[DFT (LDA)] L12 Ni3Pt: net moment = 0.55 μB/atom; vs measured: saturation moment per atom = 0.415 μB (Cu3Au type, 0 K, ordered state)
[PET-OMat-S (machine-learned potential)] Sn3Ge5 in Pm: volume = 28.5 Å³/atom
[DFT-PBEsol] TiMn2 Laves phase: density of states within about 0.4 eV of the Fermi level = 1.301 states/eV per atom
[HSE06@PBE] CdSn5O6, nanosheet (remark: doubtful): electron affinity = 3.06 eV
[DFT-r2SCAN] ZrWGe2 in Pmmn: density of states within about 0.4 eV of the Fermi level = 0.466 states/eV per atom
[PBE+D3(BJ)] Ta2Mo2O11 in R-3m, no. 166, +2.25% axial strain along [11-20] at fixed cross-section: theoretical smallest direct gap = 2.590 eV
[DFT-PBEsol] Ti2NbVSe8 in Pmmm: volume = 21.6 Å³/atom
[DFT-PBEsol] Mg2HgS2Se in P3m1, no. 156: density = 4.409 g/cm³, mean distance to the nearest neighbour = 2.497 Å, lattice constant a = 4.120 Å, lattice constant c = 10.05 Å, mean distance from the Mg site to its 4 nearest neighbours = 2.488 Å
[MACE-MPA-0 (machine-learned potential)] TaSiC2 in P63mc, no. 186, +4.5% axial strain along [1-100] at fixed cross-section: energy relative to the unstrained cell = 19.84 meV/atom, uniaxial stress, positive in tension = 11.14 GPa
[r²SCAN+rVV10] MgPbO2 in P4mm, no. 99: mean electron mass = 0.56 m_e
[PET-OMat-S (machine-learned potential)] PtPdNi2 in P4mm, no. 99: shear modulus (Hill average) = 72.19 GPa, Young's modulus (Hill average) = 193.2 GPa, elastic constant C11 = 307.0 GPa, elastic constant C12 = 135.6 GPa, elastic constant C13 = 172.8 GPa, elastic constant C33 = 223.9 GPa
[DFT-PBEsol] Zr5CN4 in R-3m, no. 166, under biaxial strain of -0.8% in the (10-10) plane: volume = 11.9 Å³/atom